Calculations on NiPrSi (space group P4/nmm) with HSE yield a total magnetic moment per atom of 0.8 Bohr magnetons per atom. With MACE-MPA-0 (machine-learned potential), we obtain for SrMg6Zn4 (space group P-6m2) a cell volume per atom of 22 Å^3/atom. With MGGAC, we obtain for AuPdV2S4 (space group P-31m) a N(E) within ~0.4 eV of EF of 0.464 states/eV per atom. With GGA-PBEsol, we obtain for IrW (space group Cmmm) (+3% shear strain between [001] and [100]) a computed VBM–CBM gap of 0.0 eV. Calculations on Hf3Ta3GeSi2 (space group P-62m) with PET-OMat-S (machine-learned potential) (remark: without LO-TO splitting) yield a top zone-centre optical mode of 370 cm^-1. With SOGGA11, we obtain for LaSrAsSe (space group R3m) a computed VBM–CBM gap of 0.9 eV. Calculations on VC (space group Cmcm) with r²SCAN yield a N(E) within ~0.2 eV of EF of 0.469 states/eV per atom and a mean magnitude of the group velocity on the Fermi surface of 4.939 10⁵ m/s. Calculations on TlGaAl3O8 (space group Cm) with LAK (remark: doubtful: the average over energy may be far from the value at the Fermi level itself, and can even change the other way) yield a N(E) within ~0.4 eV of EF of 0.416 states/eV per atom.